formula	symmetry	system	theory	remark	result
Sc2Ni9Ga	P4/mmm	-2.4% biaxial strain in the (001) plane	LDA	doubtful	ΔE vs. the undeformed cell 9.093 meV per atom; mean in-plane stress σ∥ (positive = tensile) -5.499 GPa
RuCo4Cu4	I4/mmm	-	HSE06	-	V/N 12.3 Å^3/atom
Ga₂Ag₂ScSr	No. 164	+0.75% strain applied along the [0001] axis	PBEsol	-	V/N 21.6 Å^3/atom
TiMg₂O₄	No. 74	at 4 GPa	HSE06	-	V/N 10.4 Å^3/atom
TiC	No. 194	at 2 GPa	HSE06	-	density of states within about 0.2 eV of the Fermi energy 0.166 states/eV per atom; mean Fermi speed 6.219 10⁵ m/s
Sr₂OTe	No. 129	at 6 GPa	r2SCAN	-	strong-absorption onset (α = 10 μm⁻¹) 3.395 eV; 589 nm reflectivity 17.49 %; refractive index at a wavelength of 589 nm 2.438; extinction coefficient κ (λ = 589 nm) 0.001; refractive index at a wavelength of 193 nm 2.175; extinction coefficient κ (λ = 193 nm) 1.773
SnMg₂Rh₂	No. 164	-	vdW-DF3-opt1	-	density of states within about 0.2 eV of the Fermi energy 0.453 states/eV per atom
Al₃Sc₂P₃S₃	No. 25	-	N12-SX	-	calculated lowest direct bandgap 2.923 eV